Q: What does r²SCAN give for Ca2Be2ZrN4 (space group R-3m)?
A: The magnetization M is 0.00 μB/atom.

Q: What does r²SCAN give for orthorhombic B2C2Mg (space group Pnma)?
A: The magnetization M is 0.00 μB/atom.

Task: estimate the PBE result for monoclinic BrDy3I2S3 (space group C2/m) (remark: 4f moments left out).
Answer: magnetization M 0.00 μB/atom

Task: estimate the r²SCAN result for trigonal F3HgSr (space group P-3m1).
Answer: magnetization M 0.00 μB/atom

Task: estimate the HSE06 result for zavaritskite (bismuth oxide fluoride).
Answer: magnetization M 0.00 μB/atom

Q: What does PBE give for CoB (space group I41/amd)?
A: The magnetization M is 0.00 μB/atom.

Task: estimate the r2SCAN+rVV10 result for rhombohedral BO3Sb (space group R3m).
Answer: magnetization M 0.00 μB/atom

Task: estimate the r²SCAN result for CsCrSnBi2 (space group Pm).
Answer: magnetization M 0.00 μB/atom